Calculated properties

1. MoNb5(010) (space group Cmmm, orthorhombic), 6.8 Å thick film: DFT (PBEsol) work function 4.62 eV
2. AuCZr3(110) (space group Cmcm, orthorhombic), 9.7 Å thick film: hybrid DFT (HSE06) work function 3.10 eV
3. STe3Ti2 (space group Pm, monoclinic), nanosheet, 2-layer stack: DFT (LDA) (remark: doubtful) work function 5.22 eV
4. Ba6Pd2Zn(11-20) (space group P-31m, trigonal), 11.8 Å thick film: DFT (PBEsol) work function 2.28 eV
5. Al8Ru(110) (space group I4/mmm, tetragonal), 11.9 Å thick film: hybrid DFT (HSE06) work function 4.65 eV
6. Ag3In2La(10-10) (space group P6_3/mmc, hexagonal), 8.3 Å thick film: hybrid DFT (HSE06) work function 3.98 eV
7. Ge2SeTe, Br substituting for Se (Br(Se)) in a sheet, in-plane strain εxx = εyy = +0.75%, 11.1% Br: DFT (PBEsol) (remark: doubtful) work function 3.41 eV
8. Mg2CuAl (space group P4mm), (110) surface, 8.5 Å film: DFT (r2SCAN) work function 3.93 eV
9. Ni2Se3Te, neutral vacancy on the Ni sublattice (V(Ni)) (next to 4 Se and 2 Te) in a sheet, periodic cell with 36 atoms: r2SCAN+rVV10 work function 4.96 eV
10. Ag8Au2In(100) (space group C2/m, monoclinic), 14.2 Å thick film: DFT (PBEsol) work function 4.67 eV
11. MgSc2O (space group R3m), (11-20) surface, 4.8 Å film: r2SCAN+D3(BJ) work function 3.26 eV
12. vanadium(II) sulfide(11-20) (space group P-6m2, hexagonal), 6.2 Å thick film: DFT (r2SCAN) (remark: doubtful) work function 3.94 eV
13. MoTa2W9, (10-10)-cut slab, slab thickness ca. 8 Å, Miller indices {211} referred to the underlying cubic lattice: DFT (PBEsol) work function 4.35 eV
14. Ta2WMo2S10, neutral S vacancy (next to 3 Mo) in a sheet, 30-atom cell: DFT (PBEsol) (remark: doubtful) work function 5.74 eV
15. Sc3Pt2 (space group P-3m1), (10-10) surface, 15.7 Å film: SCAN+rVV10 work function 3.93 eV
16. half-Heusler MnRhSb(110), 8.5 Å thick film: WC work function 4.46 eV
17. Rh5Cu (space group P4/mmm), (110) surface, 7.6 Å film: DFT (LDA) work function 5.42 eV
18. CuGe3As4 (space group Pmn21), (010) surface, 13.3 Å film: r2SCAN+D3(BJ)-ATM work function 4.98 eV
19. Nb2VC2, (001) film, about 11 Å thick (on the ordered crystal's own axes), with W for the outermost V: MS-B86bl work function 3.34 eV
20. BiF2Sr2, (101)-cut slab, thickness: approx. 8 Å, indexing: ordered cell: MS1 (remark: doubtful) work function 2.04 eV
21. PtTi2(100) (space group I4/mmm, tetragonal), 7.8 Å thick film: DFT (r2SCAN) work function 3.70 eV
22. Nb4SiZn(101) (space group P4/mcc, tetragonal), 5.9 Å thick film: HSE12 work function 3.97 eV
23. Ir2Mg6Rh, (0001)-cut slab, thickness t ≈ 8 Å (ordered-cell indices), Ag substitution at the outermost Mg sites: DFT (r2SCAN) work function 4.15 eV
24. CoIn2NiSb2(11-20) (space group R3m, rhombohedral), 8.7 Å thick film: MGGAC work function 4.66 eV
25. Ba2AuCu (space group R3m), (11-20) surface, 11.4 Å film: DFT (PBEsol) work function 2.64 eV
26. CaRhSn2, (001) film, about 15 Å thick, with In for the outermost Sn: SCAN+rVV10 work function 4.12 eV
27. CoFeMnNi(100) (space group I-4m2, tetragonal), 5.2 Å thick film: hybrid DFT (HSE06) work function 4.24 eV
28. CaMgP2Se6, neutral antisite Mg on the P sublattice (Mg(P)) in a sheet, periodic cell with 30 atoms: DFT (r2SCAN) (remark: doubtful) work function 6.14 eV
29. Ag2Cu4Ni(100) (space group I4mm, tetragonal), 5.5 Å thick film: hybrid DFT (HSE06) (remark: doubtful: the cells may differ in a second way, such as a distortion that only some of them made, so their differences needn't come from the stated change) work function 4.30 eV
30. CoIn2(100) (space group Fddd, orthorhombic), 5.2 Å thick film: DFT (PBEsol) work function 4.27 eV
31. Co3SiTa2(10-10) (space group P6_3/mmc, hexagonal), 4.2 Å thick film: DFT (PBEsol) work function 4.29 eV
32. neodymium monotelluride, (001)-cut slab, thickness ≈ 10 Å, La substituted for the outermost Nd: DFT (PBEsol) work function 2.74 eV